First-principles data

Calculations on MoSSe bilayer sliding from AbA BcB to AbA CaC stacking, lower layer S-Mo-Se and upper layer Se-Mo-S from the bottom (vertical pressure Pz = 2 GPa, site labels in bottom-up order, uppercase anions) with DFT (LDA) (remark: not checked against measurements) yield a lattice constant (fixed at the monolayer value) of 3.182 Å, an electrostatic potential step change (top − bottom, in vacuum) of 150.7 mV, a switchable 2D sheet polarization (half the size of the change in dipole per area normal to the plane) of 0.667 pC/m, an interlayer slip barrier of 31.95 meV per unit cell, an interlayer slip barrier per unit interface area of 3.644 meV/Å² and a maximum shear stress along the interlayer sliding path of 1005 MPa.
With DFT (LDA), we obtain for a 6-layer stack of BN in Ab Ca Bc Ca Ab Bc stacking (stacking order: bottom → top, anions: uppercase) (remark: not checked against measurements) a lattice constant (fixed at the monolayer value) of 2.489 Å, a Δφ (electrostatic potential in vacuum, above minus below) of 147.7 mV and a vertical electric polarisation P_2D (upwards taken as positive) of 1.308 pC/m.